| Formula | System | Functional | Remark | Fermi level, counted upwards from the conduction band minimum, at which the ion takes two electrons and parts into a neutral O vacancy and a distant ion (charge +1) [eV] |
|---|---|---|---|---|
| one F atom replacing one O atom in amorphous In-Ga-Zn oxide (In:Ga:Zn atomic ratio 3:1:2) | at an O site originally bonded to Zn at 1.96 Å, Zn at 2.05 Å, In at 2.11 Å, In at 2.31 Å | HSE06 (relaxed in HSE06) | a learned potential made the glass; not checked against measurements; one site in one model | 0.92 |
| one Cl atom replacing one O atom in amorphous In-Ga oxide (In:Ga atomic ratio 1:2) | at an O site originally bonded to Ga at 1.82 Å, In at 2.10 Å, In at 2.21 Å | DD-PBE0 | a learned potential made the glass; not checked against measurements; one site in one model | 0.30 |
| F on O's site in amorphous In-Ga oxide (In:Ga = 1:1) | at an O site originally bonded to Ga at 1.84 Å, Ga at 1.86 Å, In at 2.08 Å | HSE06 (relaxed in HSE06) | a learned potential made the glass; not checked against measurements; one site in one model | 0.64 |
| F on O's site in amorphous In-Ga-Zn oxide (In:Ga:Zn = 1:3:6) | at an O site originally bonded to Zn at 1.97 Å, Zn at 1.97 Å, Zn at 1.98 Å, Zn at 2.07 Å | r2SCAN | a learned potential made the glass; not checked against measurements; one site in one model | 0.69 |
| substitutional F at the O site in low-density amorphous InGaZnO₄ (ρ = 4.75 g/cm³) | at an O site originally bonded to Zn at 2.06 Å, In at 2.07 Å, In at 2.09 Å | HSE06 (relaxed in HSE06) | a learned potential made the glass; not checked against measurements; one site in one model | -0.38 |
| one Cl atom replacing one O atom in amorphous In-Ga-Zn oxide (In:Ga:Zn atomic ratio 1:1:2) | at an O site originally bonded to Zn at 1.98 Å, In at 2.11 Å, Zn at 2.13 Å, In at 2.21 Å | DD-PBE0 | a learned potential made the glass; not checked against measurements; one site in one model; includes a lasting rearrangement of the glass | 0.08 |
| one F atom replacing one O atom in amorphous Ga-Zn oxide (Ga:Zn atomic ratio 1:1) | mean over sites | HSE06 | a learned potential made the glass; not checked against measurements | 0.05 |
| one F atom replacing one O atom in amorphous In-Zn oxide (In:Zn atomic ratio 1:3) | at an O site originally bonded to Zn at 1.99 Å, Zn at 2.02 Å, In at 2.13 Å, In at 2.30 Å | DD-PBE0 | a learned potential made the glass; not checked against measurements; one site in one model; includes a lasting rearrangement of the glass | 0.62 |
| F on O's site in amorphous In-Ga-Zn oxide (In:Ga:Zn = 3:1:1) | at an O site originally bonded to In at 2.03 Å, In at 2.06 Å, In at 2.09 Å | DD-PBE0 | a learned potential made the glass; not checked against measurements; one site in one model | 0.39 |
| one F atom replacing one O atom in amorphous In-Ga-Zn oxide (In:Ga:Zn atomic ratio 10:1:1) | at an O site originally bonded to Ga at 1.84 Å, In at 2.04 Å, In at 2.14 Å | HSE06 (relaxed in HSE06) | a learned potential made the glass; not checked against measurements; one site in one model | 0.42 |